Computed values

| compound | space group | case | theory | remark | mean change in bond length on relaxing from the ideal cut [%] | largest distance between nuclei across the wire [Å] |
|---|---|---|---|---|---|---|
| TaC | Fm3̄m | free-standing [110] nanowire (d = 0.6 nm), Ta₄C₄ per period, 8 atoms in total | r2SCAN | magnetic here, unlike the bulk, perhaps spuriously | -4.1 | 4.9 |
| Ag | Fm-3m | free-standing 2.29 nm diameter [110] nanowire, 69 atoms per repeat | r2SCAN | - | -0.4 | 22.9 |
| Mo₃Si | Pm3̄n | free-standing [111] nanowire (d = 0.59 nm), Mo₁₂Si₄ per period, 16 atoms in total | r2SCAN | magnetic here, unlike the bulk, perhaps spuriously | -4.5 | 4.9 |